Simulation summary

crystal & space group & method & result \\
\hline
Sr4Cu2WMoO12 & P4/m & r2SCAN+U & ⟨q_Bader⟩(Sr) 1.65 e; ⟨q_Bader⟩(Cu) 1.28 e; ⟨q_Bader⟩(W) 3.16 e; ⟨q_Bader⟩(Mo) 2.88 e; ⟨q_Bader⟩(O) -1.27 e \\
In2SnTeO8 & Cmmm & r2SCAN & ⟨q_Bader⟩(In) 2.05 e; ⟨q_Bader⟩(Sn) 2.59 e; ⟨q_Bader⟩(Te) 3.45 e; ⟨q_Bader⟩(O) -1.27 e \\
Pb2AcPaS6 (lead actinium protactinium sulfide) & R3 & r2SCAN+rVV10 & ⟨q_Bader⟩(Pb) 1.11 e; ⟨q_Bader⟩(Ac) 2.11 e; ⟨q_Bader⟩(Pa) 2.37 e; ⟨q_Bader⟩(S) -1.12 e \\
GaSiTe3 & P-31m & r2SCAN+rVV10 & ⟨q_Bader⟩(Ga) 0.73 e; ⟨q_Bader⟩(Si) 0.69 e; ⟨q_Bader⟩(Te) -0.47 e \\